Computed values

Crystal & Space group & Case & Method & Remark & Result & measured \\
\hline
BaCeN₂ & R3̄m & - & PET-OMat, on slabs that it relaxed and DFT didn't & - & average surface energy of the equilibrium crystal shape from slabs relaxed only with a machine-learning potential 0.33 J/m2; area fraction of the dominant facet family in the Wulff shape (slabs relaxed by MLIP only) 91 %; flatness of the Wulff construction from ML-relaxed slabs without DFT relaxation 1; elongation ratio of the Wulff construction (ML-potential-relaxed slabs, no DFT relaxation) 1.05; Wulff particle sphericity Ψ (slabs relaxed by MLFF only) 0.82 & - \\
anhydrous lithium hydroxide & P4₂ & - & r2SCAN meta-GGA & - & D_calc 1.63 g/cm^3; formation energy with respect to competing phases 48 meV/atom; E_coh 3.85 eV atom⁻¹ & LiOH (P4/nmm): density 1.5 g/cm³ (298 K), cohesive energy 263.68 kcal/mol (single crystal, 0 K) \\
CsCl-type LaAg & Pm-3m & (211) surface & DFT (PBE) & - & work function Φ 2.89 eV & - \\
YSeCl & Pmmn & - & HSE06 hybrid DFT & - & computed band gap 3.17 eV & - \\
10^19.39 cm⁻³ Zn-doped GaAs from growth at 900 °C and anion share 1 & - & - & VASP (PBEsol with hybrid band edges) & - & log10 hole carrier concentration (cm-3) 19.29; base-10 logarithm of the compensating charge per cubic centimeter 18.71; log10 of the solid solubility limit in atoms/cm³ 20.17; supersaturation of the dopant -0.352 eV & - \\
PbZrW2S6 & P63/m & - & r2SCAN meta-GGA & - & formation energy with respect to competing phases 60 meV/atom & - \\
LuPdAl₂ & Cmcm & - & DFT (PBEsol) & - & enthalpy of formation -0.79 eV atom⁻¹ & - \\
LiGdO2 & R-3m & face: (0 0 1) & r2SCAN, with faces that a learned potential relaxed and DFT didn't & - & nanoparticle formation energy ΔE_f at a size of 5 nm, using slab models relaxed only with a machine-learned interatomic potential -2.901 eV atom⁻¹ & - \\
Ti₂ON₂ & Iba2 & Al(Ti) & the study of a defect (r2SCAN, against HSE06's band edges) & - & defect formation enthalpy at mid-gap E_F under the growth conditions most favourable to the defect 1.69 eV & - \\
BaRh₂ & P6/mmm & - & DFT (PBE) & - & D_calc 7.32 g/cm^3; formation energy with respect to competing phases 126 meV/atom; E_coh 4.43 eV atom⁻¹; N(E_F) 1.27 per eV per atom & - \\
UMg₂Pt₂ & I4/mmm & - & r2SCAN meta-GGA & the magnetic order is undecided & magnetization M 0.52 μB per atom & - \\
4H-SiC, doped with 10^20.7 cm⁻³ Al, grown at 2000 °C with anion share 1 and 10^−1 bar of hydrogen & - & - & VASP (PBEsol with hybrid band edges) & hydrogen from H2 or its compound with the anion, whichever gives it the lower chemical potential & log10 hole carrier concentration (cm-3) 18.29; E_A − E_V 0.354 eV; supersaturation of the dopant 0.431 eV & - \\